Simulation summary

compound, symmetry, system, method, energy of cleavage [J m⁻²]
rhombohedral InBiSe3, "R3m, no. 160", "2D slab, number of layers: 1", PBE+D3(BJ), 0.39